| Formula | Case | Method | Remark | ¹⁷O quadrupolar coupling constant C_Q [MHz] |
|---|---|---|---|---|
| amorphous In-Zn mixed oxide with a molar In-to-Zn ratio of 1:3 | O atom (bonded to 1 In and 3 Zn at 1.96 to 2.13 Å) (the lower in coupling of 2 such), defect-free, quenched sample 4 | LAK on r2SCAN geometries | such values missed their lab check; a learned potential made the glass | -3.49 |